Computed values

r2SCAN with HSE06 band edges gives Ta at an interstitial site (Ta<sub>i</sub>) in 3C-CSi (at the chemical-potential limit giving the lowest formation energy, Δμ(Ta) = -0.98 eV (elemental reference)) (remark: a lower state may be missing; not checked against measurements) a defect formation energy ΔH<sub>D</sub>,q (q = +2, E<sub>F</sub> = E<sub>V</sub>) of 8.26 eV, a defect formation energy ΔH<sub>D</sub>,q (q = +1, E<sub>F</sub> = E<sub>V</sub>) of 9.95 eV, a defect formation energy ΔH<sub>D</sub>,q (q = 0, E<sub>F</sub> = E<sub>V</sub>) of 12.01 eV and a defect formation energy ΔH<sub>D</sub>,q (q = -1, E<sub>F</sub> = E<sub>V</sub>) of 14.58 eV. ωB97M(2) with measured sublimation enthalpies gives the reaction Ru(dmbd)(CO)3(g) + 5/4 CH3OH(g) → Ru(s) + 5/4 dmbd(g) + 3/2 CO2(g) + 5/4 HCHO(g) (dmbd: 2,3-dimethylbutadiene) (remark: the same calculation in ωB97M-V missed its lab check) a reaction enthalpy ΔH at T = 298 K of 0.96 eV.